When BaZn4La in F-43m is calculated with PBEsol, the bulk modulus is 51 GPa.

We ran PBEsol on MgHg2Te3 in Cmc21 and found that its bulk modulus is 39 GPa.

We ran SevenNet-l3i5+D3(BJ) (machine-learned potential) on Te4SbAs3I4 in Cm, #8 and found that its bulk modulus is 20 GPa.

We ran HSE06 on MgScNi in I4mm, #107 and found that its bulk modulus is 64 GPa.

When TiMoSi in Ima2, #46 is calculated with PBEsol, the bulk modulus is 201 GPa.

Experiment gives V2AlC (P63/mmc) a bulk modulus of 152 GPa (sound velocities). When V2AlC in R-3m, #166 is calculated with PBEsol, the bulk modulus is 175 GPa.

When Co3PdSi4 in R3 is calculated with PET-OMat-S (machine-learned potential), the bulk modulus is 199 GPa.

We ran PET-OMat-S (machine-learned potential) on Cr2Sn3Ge in Amm2 and found that its bulk modulus is 125 GPa.